hybrid DFT (HSE06) gives a La–vacancy defect pair (La$_{\mathrm{Zr}}$–V$_{\mathrm{O}}$) in zircon (ZrSiO$_{4}$) (charge +2, spin 1/2, about C1 symmetry, nucleus: La with 7 O at 2.28 to 2.44 Å, part of the defect, 4.85 Å from the atom with the most spin) (remark: the defect's images may have set the spin's place; the isotropic part lacks core polarization) a ¹³⁹La A-tensor principal component (smallest in magnitude) of 4.92 MHz, an intermediate-magnitude principal value of the ¹³⁹La hyperfine tensor of 5.06 MHz and a largest-magnitude principal value of the HFC tensor A(¹³⁹La) of 28.5 MHz.
LAK on r²SCAN geometries predicts that the F-43m phase of GaSb with S-for-Sb substitution at 6.25% of the Sb positions (doping level 1.1×10²¹ cm⁻³) (periodic array of neutral dopants, at the undoped r2SCAN+rVV10 lattice, no spin-orbit coupling) (remark: not checked against measurements) has a free-electron density normalized to the dopant density (n/N$_{dop}$) of 1.
transition-state theory on RPBE with r²SCAN+rVV10's prefactor gives a single Ta adatom on Ru(0001) under 1.5% of biaxial tension (remark: not checked against measurements) a rate constant k$_{hop}$(25 °C) per path, easiest direction of 8000 s⁻¹, a rate constant k$_{hop}$(100 °C) per path, easiest direction of 390000 s⁻¹, a rate constant k$_{hop}$(250 °C) per path, easiest direction of 3.3e+07 s⁻¹ and a rate constant k$_{hop}$(400 °C) per path, easiest direction of 3.9e+08 s⁻¹.
r²SCAN+rVV10 predicts that an unsupported ultrathin film of rutile-phase TiO$_{2}$ (P42/mnm) consisting of 10 cation planes parallel to (001) (2×2 cell, with 2 × (O replaced by 2 Cl) on each face per 84 Å² cell) (remark: not checked against measurements) has a ⟨q$_{Bader}$⟩ of cations in cation layer 1 (surface layer = 1, average of both faces) of 2.22 e, a ⟨q$_{Bader}$⟩ of cations in cation layer 2 (surface layer = 1, average of both faces) of 2.30 e, a ⟨q$_{Bader}$⟩ of cations in cation layer 3 (surface layer = 1, average of both faces) of 2.35 e, a ⟨q$_{Bader}$⟩ of cations in cation layer 4 (surface layer = 1, average of both faces) of 2.36 e and a ⟨q$_{Bader}$⟩ of cations in cation layer 5 (surface layer = 1, average of both faces) of 2.36 e.
RPBE//r²SCAN+rVV10 gives the reaction SiH2Cl2(g) → SiH2Cl* + Cl* (dissociative adsorption; SiH2Cl goes to the Ge atom and Cl to the Ga atom) at the two atoms of one dimer (bare Ge and bare Ga) on otherwise H-terminated Ge(001)-(2×1) (2.56 nm² cell) (remark: r2SCAN+rVV10 missed its lab check on barriers) an activation energy with respect to the adsorbed reactant of 0.33 eV, an apparent activation energy (TS relative to the separated reactants) of 0.69 eV, a reverse activation barrier E$_{a}$(rev) of 1.27 eV and an overall reaction barrier, maximum energy rise from any state to a subsequent state of 0.69 eV.
DFT (r2SCAN) gives O-vacancy defect in a-In-Ga-Sn-O of metal composition In:Ga:Sn = 1:1:1 (atomic) (mean over sites) (remark: a learned potential made the glass; probably too shallow; leaves out levels buried in the valence band, so may be too shallow; some of its traps are shallow in r2SCAN, and may ionise in a larger cell) a filled Kohn-Sham defect level relative to the conduction band minimum, charge 0 of -0.71 eV.
r²SCAN molecular dynamics gives the recoil ejection of HfF5 from the surface of m-HfO$_{2}$(001), bare and reconstructed, then with O replaced by 2 F at 8.5 per nm² (kick along the outward normal to the group HfF5 as a whole with ligands that it shared with its neighbours, which has 1 Hf-O, 1 Hf-F and 5 F-Hf bonds to the surface and whose Hf lies 1.57 Å below the highest atom, 1.06 nm² cell at 0 K) (remark: not checked against measurements) an estimated residual outward kinetic energy of HfF$_{4}$ after escape, for a recoil energy of 9.811 eV of 0.60 eV, an estimated residual outward kinetic energy of HfF$_{4}$ after escape, for a recoil energy of 11.52 eV of 2.01 eV, an estimated residual outward kinetic energy of HfF$_{4}$ after escape, for a recoil energy of 14.27 eV of 4.15 eV, an estimated residual outward kinetic energy of HfF$_{4}$ after escape, for a recoil energy of 15.88 eV of 4.79 eV, an estimated residual outward kinetic energy of HfF$_{4}$ after escape, for a recoil energy of 16.75 eV of 5.27 eV and an estimated residual outward kinetic energy of HfF$_{4}$ after escape, for a recoil energy of 17.67 eV of 5.13 eV.
r²SCAN+rVV10 gives the etch step (*Si)2(*SiH)Si• + NF3(g) → (*Si)2(*SiH)SiF + NF2(g) (the dangling bond taking F from NF3) on H-Si(100) surface (2×1, 1 H on each dimer atom) (1.18 nm² cell) a ZPE correction to E$_{a}$ (adsorbed state → TS) of -0.04 eV, a ZPE correction to E$_{TS}$ (referenced to the separated reactants) of -0.03 eV, a ZPE correction to the reactant adsorption energy of 0.01 eV and a change in zero-point energy from isolated reactants to isolated products of -0.04 eV.
DFT (r2SCAN) predicts that W solute atom at a CSL interface of Rh(111) and Ti(0001) (substituting on the most open Rh site, one solute atom per 1.00 nm², matched at 16:13 surface cells, rotated by 13.9°, Ti strained by 1.6% and 1.6%) (remark: not checked against measurements; an idealized interface, with no sites tried inside the Ti) has a solute binding energy relative to a substitutional site in bulk Rh, negative if bound of 1.43 eV.
rev-vdW-DF2 predicts that a 6-atom Cu cluster on bare GaAs(110) (lowest form found, unreacted with the surface) (remark: the same calculation in r2SCAN+rVV10 missed its lab check; an atom lies within the surface; the intact adatom is only metastable; a larger cell may hold a lower, longer shape; rests on an intact structure that is metastable against reacting with the surface) has a cluster binding energy per atom vs. separated adatoms on the surface (positive = bound) of 0.69 eV.
rev-vdW-DF2 predicts that the reaction AlCl3* → AlCl2* + Cl* on Al-terminated Al3Ti(110) precovered with 3.6 N(CH3)2 per nm² (1.4 nm² cell) (remark: this method missed its lab check on clean surfaces' barriers; the barrier may be too high, as the path starts above the reactants' lowest state) has an E$_{a}$ from the adsorbed reactant of 1.33 eV, an E$_{TS}$ relative to the gas-phase reactant of -0.40 eV and a difference in gas-referenced transition-state energy between the covered and clean surfaces (covered − clean) of 1.43 eV.
optB88-vdW//rev-vdW-DF2 predicts that HCOOH* dissociation to HCOO* and H* on the Ir(111) surface at a Cp precoverage of 1.9 nm⁻² (1.61 nm² cell) (remark: not checked against measurements; the layer has a lower arrangement that the search missed) has a reaction energy at infinite separation of the adsorbed species of -0.76 eV.
ωB97M-V/C-PCM//B3LYP-D4 gives the aqueous cleavage of the Si-O bond of Si(CH3)(OH)2-OSiH3 (a cluster model of a low-k organosilicate) by HF with H3PO4 (3 further explicit waters, etchant at 1 mol/L, its parts already together, associative path) (remark: this method missed its lab check) a Gibbs free energy of the reactant complex relative to the separated reactants at 25 °C of 25.7 kJ mol⁻¹.
DFT (r2SCAN) gives the Si vacancy near the interface of an Al$_{2}$O$_{3}$ layer on 4H-SiC(0001) (4.0 Å into the 4H-SiC from interface 2, the C face, (000-1), of 4H-SiC against Al2O3, at a site bonded to 4 C, Fermi level at the VBM of 4H-SiC, against Si) (remark: one site in one model; involves a charge that breaks a bond of the interface's own; a broken-symmetry spin state; not checked against measurements) a formation energy, charge state -1 of 8.03 eV.
RPBE ΔSCF on r²SCAN+rVV10 geometries predicts that a C atom (bonded to 2 H, N and C; one of 2 alike) of intact adsorbed SiH3(NEt2) on Cu(111) (clean surface) (coverage 1.14 per nm²) (remark: not checked against measurements) has a core-level C 1s binding-energy shift (relative to C bonded to 2 H, N and C in gaseous SiH3(NEt2), after adding the adsorbate-free surface's work function) of -1.03 eV.
RPBE//rev-vdW-DF2 gives cyclo[C(CH2)CHCHCHCH] adsorbed on Rh(100) (remark: the same calculation in rev-vdW-DF2 missed its lab check on binding energies) a harmonic-oscillator adsorption free energy at 10 Pa, 200 °C of -0.95 eV, a harmonic-oscillator adsorption free energy at 10 Pa, 300 °C of -0.66 eV and a harmonic-oscillator adsorption free energy at 10 Pa, 400 °C of -0.37 eV.
r²SCAN+rVV10 gives polar orthorhombic (Pca21) HfO2 with La on 6.25% of the cation sites and compensating vacancies on 1.56% of the O sites ((001) film at -1% biaxial strain, one quasi-random Hf30La2O63 cell, uniform polarization reversal with oxygen crossing the cation planes, through Pbcm) (remark: this method missed its lab check; real films switch at far lower fields) an intrinsic coercive field from the maximum slope of the switching path, forward of 18.4 MV/cm and an E$_{c}$ (intrinsic, max. path slope, backward) of 17.4 MV/cm.
r²SCAN molecular dynamics predicts that the recoil ejection of AlBr from the surface of Br/Al(110) at a coverage of 4.4 atoms/nm² (kick along the outward normal to the group AlBr as a whole with ligands that it shared with its neighbours, which has 7 Al-Al and 1 Br-Al bonds to the surface and whose Al lies 2.40 Å below the highest atom, 0.90 nm² cell at 0 K, one trajectory after a recoil of 2.917 eV) has a potential energy change ΔV at 280.56 fs along the trajectory of 2.44 eV.
ωB97M-V/C-PCM//B3LYP-D4 predicts that the aqueous oxidation of the Ga-As bond of Ga(OH)2(H2O)-AsH2 (a cluster model of GaAs) by H2O2 (6 further explicit waters, etchant at 1 mol/L, multistep oxidation) (remark: this method missed its lab check; probably too high, as this functional overestimates saddles with a long O-O bond; includes the metal's uptake of water; the metal may hold too few waters) has a Gibbs free energy change from the free reactants to the second transition state (As–O bond forms as the Ga–As and O–O bonds break and hydrogen is transferred) at 25 °C of 99.6 kJ mol⁻¹.
DFT (r2SCAN) predicts that Si on Al's site next to a vacancy of Al in rhombohedral LaAlO3 (R-3c) (charge -2) has an O Bader charge (one atom, 3.7 Å from the defect center) of -1.57 e, an O Bader charge (one atom, 4.0 Å from the defect center) of -1.45 e, a ⟨q$_{Bader}$⟩ over 2 Al atoms at 4.3 Å from the defect centre of 2.51 e, a ⟨q$_{Bader}$⟩ over 3 La atoms at 4.5 Å from the defect centre of 2.14 e and an Al Bader charge (one atom, 5.8 Å from the defect center) of 2.51 e.
PBEsol on r²SCAN geometries predicts that an extra Co atom in amorphous ZrO2 (charge +2, Fermi level at mid-gap, mean over cells' lowest sites) (remark: not checked against measurements; a learned potential made the glass) has a solution energy relative to bulk Co of 0.69 eV and a formation energy with μ_Co set to the energy of an isolated Co atom of -5.13 eV.
ωB97M-V//ωB97X-D3(BJ) gives the gas-phase silylation Ir(acac)(cod) + SiHCl$_{3}$ → Ir(SiCl$_{3}$)(cod) + Hacac (Hacac: acetylacetone (enol), acac: acetylacetonate, cod: 1,5-cyclooctadiene) an Eckart tunnelling factor κ at 100 °C for the highest TS of 1, an Eckart tunnelling factor κ at 200 °C for the highest TS of 1, an Eckart tunnelling factor κ at 300 °C for the highest TS of 1 and an Eckart tunnelling factor κ at 400 °C for the highest TS of 1.
harmonic transition-state theory on r²SCAN+rVV10//rev-vdW-DF2 predicts that the decomposition of SiHCl$_{3}$* into SiHCl$_{2}$* and Cl* over Si-terminated C54 TiSi$_{2}$(111) with CH$_{3}$CH(CH$_{3}$)O preadsorbed at 4.4 × 10¹⁴ cm⁻² (1.36 nm² cell) (remark: the same calculation in rev-vdW-DF2 missed its lab check on clean surfaces' barriers; the layer has a lower arrangement that the search missed; the surface itself rearranges; counts from the reactant's rearranged layer; the search may have missed a lower arrangement of the layer; the barrier may be too low, as DFT didn't follow the whole path; a lower path may have been missed) has a log10(reaction probability per collision from the gas) at 300 °C, site blocking by the layer ignored of -16.9.
rev-vdW-DF2 predicts that (CH₃)₂NNH₂ adsorbed on Mo(110) with an F precoverage of 10.7 nm⁻² (supercell area of 1.12 nm²) (remark: this method missed its lab check on clean surfaces; the layer rearranges into a higher form than its reference, and a lower one may exist; the layer has a lower arrangement that the search missed) has an E$_{ads}$ (negative if bound) of -2.03 eV and a change in adsorption energy relative to the clean surface (positive = weaker binding) of -0.25 eV.
HISS gives a B substitutional on Ge (B$_{\mathrm{Ge}}$) in alpha-quartz germanium dioxide (P3$_{1}$21, no. 152) (net spin 1 μB at charge 0 and 0 μB at charge -1) (remark: the carrier changes its orbital on the way; one vibration describes it poorly; such barriers missed their lab check, and real ones can be far lower) a classical thermal barrier for electron capture from the 1D configuration-coordinate model, starting charge state 0 of 1.11 eV and a Marcus barrier for electron capture in charge state 0 of 0.56 eV.
PBEsol on HSE06 geometries predicts that an Os substitutional on Ga (Os$_{\mathrm{Ga}}$) in β-gallium oxide (charge +1, spin 1, on the Ga site with 6 O at a mean 2.00 Å, about Cs symmetry, nucleus: Ga with 4 O at 1.82 to 1.88 Å, 3.38 Å from the atom with the most spin, mean of 2 alike) has a net unpaired spin inside the atomic Voronoi polyhedron of 0.008 electrons.
rev-vdW-DF2 on r²SCAN+rVV10 geometries gives the reaction Ta-N + HBr → Ta-Br + H-N of one molecule with one Ta-N bond in Ta$_{3}$N$_{5}$ in non-crystalline form (at one 2.06 Å bond picked for a low transition state, with the attacked Ta bonded to 6 N, and the leaving N to 3 Ta at angles of 103° and 119° to the bond) (remark: the same calculation in r2SCAN+rVV10 missed its lab check on reaction energies; a learned potential made the glass; other bonds change too; the search is unsure in glasses with a metal; the molecule falls apart with no barrier; the attacked bond doesn't fully break) a ΔE$_{rxn}$ (vs. free molecule + empty glass, negative = favourable) of -0.03 eV.
r²SCAN ΔSCF gives an O atom (neighbours Ga at 1.80 Å (which has 4 O), Ga at 1.81 Å (4 O); 3.35 Å from the defect) at an O vacancy (charge 0; the missing O was bonded to 3 Ga; nearest metals Ga at 1.5 Å, Ga at 1.7 Å, Ga at 2.4 Å, Ga at 3.1 Å and Ga at 3.4 Å) in non-crystalline Ga-Zn oxide of metal composition Ga:Zn = 5:1 (remark: not checked against measurements; a learned potential made the glass) an O 1s BE shift vs. mean O BE of the defect-free film of -0.81 eV.
B2GP-PLYP-D3(BJ)//ωB97X-D3(BJ) predicts that the gas-phase dissociative electron attachment e⁻ + Te(OH)(OtBu) → Te(OtBu)⁻ + OH (remark: not checked against measurements) has a reaction threshold energy from thermochemistry at 0 K of 1.05 eV.
r²SCAN+rVV10 predicts that layered hexagonal ZnO doped with 8.33 cat% Cd, held flat (clamped to the wurtzite phase's (0001) plane at -3% biaxial strain, one quasi-random Zn44Cd4O48 cell) (remark: not checked against measurements) has an energy relative to the wurtzite film of 367.9 meV per formula unit.
DFT (r2SCAN) predicts that Mn at the coincidence interface of Rh(111) with bcc Ta(110) (most stable site, one solute atom per 0.75 nm², matched at 6:5 surface cells, rotated by 19.5°, Ta strained by -0.4% and -2.4%) (remark: an idealized interface, with no sites tried inside the Ta) has a closest Mn-Rh separation at the solute atom of 2.63 Å, a Bader charge of the manganese solute of 0.89 e, a local magnetic moment of the Mn solute from Hirshfeld analysis of 3.70 Bohr magnetons and a V$_{Voronoi}$ of the Mn solute of 13.8 Å3.
DFT (PBEsol) predicts that rocksalt-structured ZnO with 4.17% of its cation sites taken by Na and 4.17% by Y (stress-free, one quasi-random Zn44Na2Y2O48 cell) (remark: the same calculation in r2SCAN+rVV10 missed its lab check) has a total energy difference with respect to the wurtzite phase of 168.7 meV per formula unit.